Simulation summary

Task: estimate the DFT-r2SCAN result for AlMg$_2$Rh$_2$ [P4/mbm, #127].
Answer: Re ε$_r$ at 633 nm wavelength 1.9 and imaginary permittivity ε″ at 633 nm 15

Q: What does r2SCAN+rVV10 give for Th6Si2PTe3 [C2/m]?
A: The average net Bader charge per Th atom is 1.67 e, the average net Bader charge per Si atom is -2.02 e, the average net Bader charge per P atom is -2.05 e and the average net Bader charge per Te atom is -1.31 e.

Task: estimate the DFT-r2SCAN result for AgBi$_6$O$_{20}$P$_4$ [P-1, #2].
Answer: nearest-neighbour bond length d(P–O) 1.53 Å, nearest-neighbour bond length d(Bi–O) 2.07 Å and nearest-neighbour bond length d(Ag–O) 2.22 Å

Task: estimate the DFT-r2SCAN result for In$_4$Sn$_4$Sr$_3$ [Immm, #71].
Answer: average atomic basin volume of strontium from Bader analysis 22.2 Å³, average atomic basin volume of indium from Bader analysis 29.7 Å³ and average atomic basin volume of tin from Bader analysis 38.7 Å³

Task: estimate the DFT-r2SCAN result for CrSb$_2$ [C2/c, #15].
Answer: Cr 3d PDOS per atom integrated over occupied states 5.0, DOS-weighted average of E − E$_F$ over occupied Cr 3d states -1.93 eV, Sb 5s PDOS per atom integrated over occupied states 1.7, DOS-weighted average of E − E$_F$ over occupied Sb 5s states -9.42 eV, Sb 5p PDOS per atom integrated over occupied states 3.4 and DOS-weighted average of E − E$_F$ over occupied Sb 5p states -2.96 eV

Q: What does r2SCAN+U give for HfMnO$_{12}$S$_3$ [R3c, #161]?
A: The net spin moment is 0.00 Bohr magnetons per atom.

Task: estimate the r2SCAN shifted to the HSE06 gap result for CsO$_8$V$_3$ [P2$_1$/m, #11].
Answer: threshold energy for direct absorption of 1 per micrometer 3.57 eV, calculated optical absorption onset relative to E$_g$ 0.12 eV, threshold energy for direct absorption of 10 per micrometer 3.61 eV, linear absorption coefficient (direct transitions, 589 nm) 0.00 per μm and ideal solar cell efficiency η (thickness L = 0.5 μm, direct absorption) 0.9 %

Task: estimate the DFT-r2SCAN result for Pd$_2$Pt$_9$Rh [P4/mmm, #123].
Answer: Rh 4d PDOS per atom integrated over occupied states 8.1, DOS-weighted average of E − E$_F$ over occupied Rh 4d states -2.78 eV, Pd 4d PDOS per atom integrated over occupied states 9.2, DOS-weighted average of E − E$_F$ over occupied Pd 4d states -2.83 eV, Pt 5d PDOS per atom integrated over occupied states 8.9 and DOS-weighted average of E − E$_F$ over occupied Pt 5d states -3.39 eV

Q: What does r2SCAN+rVV10 give for K4CdBr6 [R-3c]?
A: The energy separation ΔE to the next valence band is 0.00 eV.

Task: estimate the DFT-r2SCAN result for AuLaPd$_6$ [P4/mmm, #123].
Answer: E$_{form}$ -0.43 eV per atom

Task: estimate the DFT-r2SCAN result for La2Pt4Ge3As [P-4m2].
Answer: average net Bader charge per La atom 1.66 e, average net Bader charge per Pt atom -1.02 e, average net Bader charge per Ge atom 0.27 e and average net Bader charge per As atom -0.07 e

Q: What does DFT-r2SCAN give for MgSi$_2$Th [I4$_1$/amd, #141]?
A: The DOS at the Fermi level (SOC included) is 0.59 per eV per atom.